Computed values

formula & space group & case & functional & remark & result \\
\hline
PdCu5Zn6 & Cmmm & - & r²SCAN+D3(BJ) & - & density of states within about 0.4 eV of the Fermi level 0.261 states/eV per atom \\
orthorhombic Au$_{7}$AgIn$_{6}$Sn$_{2}$ & Pmm2 & - & HSEsol & - & density of states within about 0.4 eV of the Fermi level 0.288 states/eV per atom \\
BaOsF6 & R-3 & - & SevenNet-l3i5+D3(BJ) (machine-learned potential) & - & bulk modulus 43 GPa \\
tetragonal Mo$_{3}$Cr$_{4}$ & I4/mmm & (110) surface plane, 10.5 Å thick & HISS & - & density of states within about 0.2 eV of the Fermi level 0.524 states/eV per atom \\
triclinic SnAu$_{2}$F$_{8}$ & P-1 & sheet, 1L & HISS & - & calculated smallest direct gap 4.138 eV \\
rhombohedral Pd$_{3}$Au$_{3}$Ag$_{3}$In$_{5}$Sn & R3 & - & HISS & - & calculated band gap 0.00 eV \\
monoclinic LaGa$_{3}$ & C2/m & - & PBEsol+D3(BJ) & - & density of states within about 0.2 eV of the Fermi level 0.250 states/eV per atom \\
monoclinic Y$_{6}$CSe$_{5}$ & C2/m & (010) surface plane, 11.9 Å thick & HSE06 hybrid DFT & doubtful: it includes the strain energy of another functional's geometry & surface energy 0.83 J/m2 \\
triclinic YGaI$_{2}$Cl$_{2}$ & P-1 & - & DFT-LDA & - & hole mass (harmonic mean over directions) 0.640 m_e; energy of mixing from YGaI4 and YGaCl4 in the C2/m structure 9.802 meV/atom \\
V5Ru & Cmmm & - & DFT (PBEsol) & - & formation energy -0.21 eV/atom \\
monoclinic CdZn$_{5}$S$_{5}$Se & Cm & neutral S interstitial (S$_{i}$), pure-element reservoirs, 36-atom supercell & HSE06 hybrid DFT & - & formation energy 1.81 eV \\
triclinic MoVS$_{3}$Se & P1 & Ta at the Mo position (Ta$_{Mo}$) (next to 4 S and 2 Se), on 1 of 4 sublattice sites & r²SCAN+D3(BJ) & - & lattice constant a 3.225 Å; lattice constant b 5.604 Å; lattice constant c 12.68 Å; mean distance from the doped site to its 6 nearest neighbours 2.467 Å; change in volume per atom 2.058 % \\
orthorhombic LaPdIn$_{2}$ & Cmcm & (001) surface plane, 14.9 Å thick & r²SCAN+D3(BJ)+SOC & - & calculated band gap 0.00 eV \\
rhombohedral LuBiO$_{3}$ & R3c & (11-20) surface plane, 5.9 Å thick & HSE06 hybrid DFT & - & mean distance to the nearest neighbour 2.135 Å; distance between the film's outermost nuclei 4.569 Å; shortest distance between two atoms 2.102 Å \\
tetragonal Ta$_{2}$Mo$_{5}$ & I4/mmm & - & r2SCAN meta-GGA & - & formation energy -0.15 eV/atom \\
Mg$_{2}$MnCl$_{6}$ & - & S at the Cl position (SCl) (next to 1 Mg and 2 Mn) in a sheet, on 1 of 18 sublattice sites & DFT (PBEsol) & doubtful & electron affinity 5.70 eV \\